crystal & symmetry & method & anisotropy constant K [MJ/m³] & MCA energy [meV per magnetic atom] \\
\hline
VGaO$_{3}$ & #63 & r2SCAN + spin-orbit coupling & 0.0093 & 0.0029 \\